Calculated properties

Compound & Symmetry & System & Theory & Electronic DOS in a window of about ±0.4 eV centered on the Fermi energy [states/eV per atom] \\
\hline
Mg$_{2}$AgZn & No. 225 & neutral Mg on the Ag site ($\mathrm{Mg_{Ag}}$), 32-atom simulation cell & PBE+D3(BJ) & 0.304 \\